LDA run on TiTcSi [P-62m] finished: total magnetic moment per atom = 0.0 Bohr magnetons per atom
r²SCAN run on BaCuAl [P213] finished: total magnetic moment per atom = 0.0 Bohr magnetons per atom
r2SCAN+rVV10 run on K4Ti9Sb6Te6 [R-3m] (remark: the magnetic order is undecided) finished: total magnetic moment per atom = 0.1 Bohr magnetons per atom
r²SCAN run on Gd3In5 [Cmcm] finished: total magnetic moment per atom = 0.0 Bohr magnetons per atom
r²SCAN run on Tc5FeRh2 [Amm2] finished: total magnetic moment per atom = 0.0 Bohr magnetons per atom
PBEsol run on MgTi2O4 [Cmcm] finished: total magnetic moment per atom = 0.0 Bohr magnetons per atom
r²SCAN run on NaCaP [P-62m] finished: total magnetic moment per atom = 0.0 Bohr magnetons per atom
r2SCAN+D4 run on Li2BiAsS4 [P21] finished: total magnetic moment per atom = 0.0 Bohr magnetons per atom
r²SCAN run on langasite-type lanthanum gallogermanate finished: total magnetic moment per atom = 0.0 Bohr magnetons per atom
r²SCAN run on Ti4WSi5As5 [P4/n] finished: total magnetic moment per atom = 0.0 Bohr magnetons per atom
r²SCAN run on Mg2Ti3Pt23 [Pmmm] finished: total magnetic moment per atom = 0.0 Bohr magnetons per atom
r2SCAN+U run on W(AsO3)(AsO4) [C2] finished: total magnetic moment per atom = 0.0 Bohr magnetons per atom
r²SCAN run on Hf17Ge18 [P21] finished: total magnetic moment per atom = 0.0 Bohr magnetons per atom
r²SCAN run on Ta3Sn2C2 [P63/mmc] finished: total magnetic moment per atom = 0.0 Bohr magnetons per atom
r²SCAN run on Ta35WN18 [Cm] finished: total magnetic moment per atom = 0.0 Bohr magnetons per atom
r2SCAN+rVV10 run on Be10Ge3Te16 [P-43n] finished: total magnetic moment per atom = 0.0 Bohr magnetons per atom